Calculated properties

| crystal | space group | case | functional | remark | electron affinity (EA) [eV] |
|---|---|---|---|---|---|
| Ge2PtSe2Te2 | C2/m | freestanding sheet, 3 monolayers | HSE06+D3 | - | 4.80 |
| (010) MgCdZn2Se4 surface | Cm | 4.1-Å-thick slab | HISS | - | 3.15 |
| (110) Rb2HgO2 surface | I4/mmm | 11.6-Å-thick slab | HSE06 | - | 1.17 |
| (010) Pb5HgTe6 surface | C2/m | 13.5-Å-thick slab | r2SCAN | - | 3.68 |
| (0001) YF3 surface | P-3c1 | 10.4-Å-thick slab | HISS+SOC | - | 0.96 |
| (010) MgCdSeTe surface | Cc | 13.2-Å-thick slab | r²SCAN+D3(BJ)-ATM | - | 3.66 |
| (11-20) MgBiO3 surface | R-3 | 5.6-Å-thick slab | r²SCAN+D3(BJ)-ATM | - | 4.94 |
| Rb2SiH5F | I4mm | (100) surface, 11.4 Å film | r2SCAN | - | 1.30 |
| (100) BaMnAs2O8 surface | C2/m | 8.1-Å-thick slab | r²SCAN+rVV10 | not the ground state | 6.09 |
| (10-10) Cs2InBiI6 surface | R-3 | 5.1-Å-thick slab | LDA | - | 4.21 |
| (001) CuPbAsO4 surface | P-1 | 15.0-Å-thick slab | HLE16 | - | 5.57 |
| ScSiTe3 | P-31m | sheet, 1 layer | HSE06+D3 | - | 4.50 |
| (001) Ir2Si surface | Pnma | 3.8-Å-thick slab | HSE06 | doubtful | 4.66 |
| SnSi8C | Cm | (010) surface, 3.7 Å film | SCAN | - | 4.40 |
| (11-20) Be2HgZnTe4 surface | P3m1 | 8.3-Å-thick slab | PBEsol | - | 3.53 |
| SrHOBr | C2/m | (010) surface, 8.5 Å film | r2SCAN | - | 1.42 |